HoGa2 (Imma)
functional: hybrid DFT (HSE06)
ρ: 8.45 g cm⁻³
energy above the convex hull of competing phases: 27 meV per atom

Cu27Mn4Ta (R3m)
functional: DFT (r2SCAN)
ρ: 9.16 g cm⁻³
energy above the convex hull of competing phases: 101 meV per atom
crystal binding energy relative to isolated atoms: 3.86 eV/atom
density of states at the Fermi level: 0.49 per eV per atom